wurtzite AlN [P63mc], Si on Al's site next to a vacancy of N, charge +1, spin 1/2, about Cs symmetry, nucleus: Al with 4 N at 1.87 to 1.92 Å, 3.09 Å from the atom with the most spin, mean of 2 alike / r2SCAN on HSE06 geometries / ²⁷Al C_Q 3.56 MHz / Voronoi spin population of the atom 0.007 electrons
α-Al2O3 [R-3c], Rh on Al's site, charge -3, spin 1/2, about C1 symmetry, nucleus: Al with 3 O at 1.78 Å, 2.29 Å from the atom with the most spin / PBEsol on HSE06 geometries (remark: this charge is never the stable one) / ²⁷Al C_Q 6.09 MHz / Voronoi spin population of the atom -0.015 electrons